Computed values

With revTPSS, we obtain for CrS (C2/c) (remark: in its own antiferromagnetic order) a net magnetic moment of 0.00 μB/atom. Calculations on gadolinium aluminate perovskite (Pnma) with r²SCAN+rVV10 (remark: in its own antiferromagnetic order) yield a net magnetic moment of 0.00 μB/atom. Calculations on GdRh (Pm-3m) with r²SCAN+rVV10 yield a net magnetic moment of 3.48 μB/atom. Experimentally, GdRh (phase not stated) has a saturation moment per atom of 3.3 μB (4.2 K). Calculations on CsCl-type iron monoaluminide with revPBE (remark: in its own antiferromagnetic order) yield a net magnetic moment of 0.00 μB/atom. Calculations on hexagonal diiron phosphide with OFR2 yield a net magnetic moment of 0.99 μB/atom. Experiment gives it a saturation moment per atom of 0.98 μB (hexagonal). Calculations on trigonal SrMn2As2 (P-3m1) with rVV10 (remark: in its own antiferromagnetic order) yield a net magnetic moment of 0.00 μB/atom. Calculations on LaOs2 (P63/mmc) with HSEsol yield a net magnetic moment of 0.10 μB/atom. With RPBE, we obtain for EuF2 (Fm-3m) a net magnetic moment of 2.33 μB/atom. With r2SCAN, we obtain for rhombohedral barium chromate(V) (R-3m) (remark: in its own antiferromagnetic order) a net magnetic moment of 0.00 μB/atom. Calculations on braunite Mn7SiO12 with HSE06+D3 (remark: D3 may have made this false) yield a net magnetic moment of 1.45 μB/atom. Calculations on monoclinic KEuSiS4 (P21) with LAK yield a net magnetic moment of 0.86 μB/atom. With rVV10, we obtain for C15 LaPt2 a net magnetic moment of 0.00 μB/atom.